Computed values

Formula	Symmetry	System	Functional	Result
monoclinic HfO2	P21/c	Sn on Hf's site next to Ti on Hf's site	PBE0	transition level above valence band (+1/0) 0.73 eV; transition level above valence band (0/-1) 4.11 eV; transition level above valence band (-1/-3) 5.04 eV
rhombohedral Bi1 Sb3 Te6	R3̄m, No. 166	Te interstitial, Δμ at the growth limit of lowest defect ΔHf	r2SCAN+rVV10 with HSE06 band edges	formation energy with Fermi level in mid gap 1.97 eV